the second intermediate in the aqueous cleavage of the Si-N bond of SiF3-N(CH3)SiH3 (a cluster model of SiCN) by HF2⁻, 3 further explicit waters, etchant at 1 mol/L, associative path; at this point: adduct by ωB97M-V/SMD//B3LYP-D4 => Si-N Wiberg bond order (bond to the leaving group) 0.47, intrinsic atomic orbital charge on the central Si 2.05 e, intrinsic atomic orbital charge on the leaving N -0.81 e
monoclinic ZrO2 (space group P21/c), Nb on Zr's site next to Sc on Zr's site, charge -1, spin 1/2, about C1 symmetry, nucleus: Zr with 7 O at 2.04 to 2.29 Å, 3.41 Å from the atom with the most spin by r2SCAN on HSE06 geometries (remark: not checked against measurements) => quadrupole coupling eQVzz/h of ⁹¹Zr -24.1 MHz
amorphous In-Ga-Zn oxide (In:Ga:Zn = 2:1:3), O atom (bonded to 2 In and 2 Zn; 3.80 Å from the defect) at an O vacancy (charge +2; the missing O was bonded to 2 In and 2 Zn; nearest metals Zn at 2.1 Å, In at 2.3 Å, In at 2.3 Å, Zn at 2.4 Å and Zn at 3.5 Å) by r2SCAN (remark: not checked against measurements; a learned potential made the glass; without the cell's charged background, about 0.2 eV higher per unit of positive charge; with the core hole its sign may differ) => initial-state O 1s binding-energy shift (relative to its element's mean in the defect-free film) -0.05 eV, initial-state O 1s binding-energy shift (relative to the same atom without the defect) -0.09 eV
fragmentation of gaseous BH2(NiPr2) into BH2 and NiPr2⁻ upon electron capture by ωB97M-V//ωB97X-D3(BJ) (remark: not checked against measurements) => thermochemical threshold energy at 0 K 4.89 eV